Al3Pt2La2Mg(010) in Cm, monoclinic, 10.8-Å-thick slab
functional: MS0
electron work function: 3.7 eV

Zr2Hf3CN4(110) in I4/mmm, tetragonal, 6.8-Å-thick slab
functional: hybrid DFT (HSE06)
remark: doubtful
electron work function: 2.2 eV

Ti5WRu6, (001) film, about 13 Å thick ({110} on the underlying cubic axes)
functional: hybrid DFT (HSE06)
remark: doubtful: this k-mesh is coarse for a metal
electron work function: 4.7 eV

GaZn3Sr3(010) in P-1, triclinic, 11.1-Å-thick slab
functional: DFT (r2SCAN)
electron work function: 2.4 eV

AlZn2Y2(100) in P4/mbm, tetragonal, 10.4-Å-thick slab
functional: HSE12
electron work function: 2.9 eV

Ga6NiLa2(311) in Fm-3m, cubic, 10.6-Å-thick slab
functional: DFT (r2SCAN)
electron work function: 3.7 eV

Al5P2AsSb2(11-20) in R3m, rhombohedral, 6.1-Å-thick slab
functional: DFT-PBEsol
electron work function: 5.1 eV

Ru4CaGe6(001) in I-42m, tetragonal, 9.1-Å-thick slab
functional: vdW-DF3-opt1
remark: doubtful
electron work function: 4.9 eV

Sn2Te2Se, sheet
functional: DFT (r2SCAN)
electron work function: 4.9 eV

ZnCa(101) in Pm-3m, cubic, 10.2-Å-thick slab
functional: DFT (LDA)
electron work function: 3.2 eV

NiSrSi2, (11-20) slab, about 10 Å thick, orientation given in the ordered crystal's axes, with platinum in place of the outermost nickel
functional: vdW-DF2
electron work function: 3.3 eV

W4Ti3(0001) in R-3m, rhombohedral, 19.0-Å-thick slab
functional: WC
electron work function: 4.1 eV

ZrTi2Se6, neutral Se vacancy (next to 1 Ti and 2 Zr) in a sheet, 27-atom cell
functional: AM05
electron work function: 5.0 eV

SnCo2Zr2(100) in P4/mbm, tetragonal, 7.1-Å-thick slab
functional: DFT (LDA)
electron work function: 3.8 eV

CrRu2 in Pnma, (100) surface, 7.7 Å film
functional: rev-vdW-DF2
electron work function: 4.7 eV

Ga4Co5Ge(110) in P4/mmm, tetragonal, 8.0-Å-thick slab
functional: hybrid DFT (HSE06)
remark: doubtful
electron work function: 4.2 eV